DFT results

the (102) BiNd2O2 surface (space group I4/mmm, tetragonal) was studied in PBEsol, where its surface energy equals 0.82 J/m2.

Within r2SCAN+rVV10, the (130) AlPtSc surface (space group Cmcm, orthorhombic) is found to have a surface energy of 1.67 J/m2.

The (001) surface of AgGaGeSiP4 (space group I-4) was studied in r2SCAN (remark: may be polar), where its surface energy equals 0.90 J/m2.

In experiments on TiO2 (rutile, P42/mnm), the mean surface energy is 2.2 J/m² (calorimetry). The (100) surface of ramsdellite TiO2 (space group Pnma) was studied in r2SCAN, where its surface energy equals 0.59 J/m2.

Within r2SCAN, the (10-10) GaBeAsTe surface (space group P3m1, trigonal) is found to have a surface energy of 0.53 J/m2.

the (210) WYBaCsO6 surface (space group F-43m, cubic) was studied in r2SCAN, where its surface energy equals 1.04 J/m2.

Within r2SCAN, the (011) surface of MnFeGe2 (space group P21) is found to have a surface energy of 0.95 J/m2.

Within r2SCAN, the (11-23) AlInZn3O6 surface (space group R3m, rhombohedral) (remark: may be polar) is found to have a surface energy of 1.42 J/m2.